First-principles data

TiGa$_3$(001)/BeO(10$\bar{1}$0) interface by r2SCAN+rVV10 with HSE06 band edges (remark: this method failed a lab check: a barrier's change between two metals on one substrate) → n-type barrier height 4.77 eV, p-type barrier height 4.83 eV
Y$_3$Ta electrode on amorphous HfO$_2$ by r2SCAN with HSE06 band edges (remark: a learned potential made the glass; doubtful) → p-type barrier height 4.46 eV
MoSi$_2$N$_4$/WTeSe bilayer by r2SCAN+rVV10 with HSE06 band edges → conduction band offset (MoSi$_2$N$_4$ relative to WTeSe) 0.294 eV
PtSi on Si(110), with segregated Au by r2SCAN with HSE06 band edges (remark: this method failed its lab check) → n-type barrier height 0.74 eV, p-type barrier height 0.38 eV
Ru(0001) coating on thortveitite-type Y$_2$Si$_2$O$_7$(110) by r2SCAN+rVV10 (remark: this method failed a lab check: a work of adhesion's change between two substrates) → work of separation (WoS) 1.22 J/m², work of adhesion (capped at twice the metal surface energy) 1.22 J/m², equilibrium wetting angle θ$_{eq}$ 129 °
Au/β-Ga$_2$O$_3$($\bar{2}$01) Schottky junction by r²SCAN → interface energy 1.59 J/m²
WSSe on Mo0.5W0.5S2 by HSE06 with r2SCAN's spin-orbit shift → theoretical band gap E$_g$ of Mo$_{0.5}$W$_{0.5}$S$_2$ 2.051 eV, theoretical band gap E$_g$ of WSSe 1.904 eV
TiZn electrode on amorphous Al$_2$O$_3$ by r²SCAN (remark: a learned potential made the glass) → workfunction of the detached gate metal 3.741 eV, unrelaxed work of adhesion 1.751 J/m²
Ti$_5$Si$_3$(10$\bar{1}$1)/Si(001) interface with Zr substituted for Ti, impurity sheet density 1.69×10¹⁴ cm⁻² by r²SCAN (remark: an idealized interface; this method failed its lab check) → dopant-induced shift of the electron Schottky barrier -0.06 eV
WS$_2$ monolayer with an amorphous SiO$_{1.22}$N$_{0.52}$ overlayer by dielectric-dependent PBE0 (remark: a learned potential made the glass; this method failed its lab check) → theoretical insulator bandgap E$_g$ 6.575 eV
B_Si substitutional impurity at the ZrSi(001)∥Si(111) interface, impurity sheet density 1.95×10¹⁴ cm⁻² by r²SCAN (remark: a nearly equal site gives another shift; the contact is strongly strained; a lone dopant may differ; an idealized interface; this method failed its lab check) → energy on the substitutional site in the interior of Si relative to the main interface site 0.69 eV, relative energy ΔE (Si site, Si atomic layer 6, main interface site = 0) 0.54 eV, energy difference ΔE (substitutional site in the 3rd Si atomic plane minus main interfacial site) 0.32 eV, solute energy relative to the main interface site (Si site, second atomic layer on the Si side) 0.00 eV, energy on the substitutional site in the first atomic layer of Si relative to the main interface site 0.14 eV, energy of the Si-site substitutional defect in the first atomic layer on the ZrSi side, relative to the primary interface site 0.03 eV
CrB on ZnTe(001) by r²SCAN → interface energy 2.23 J/m²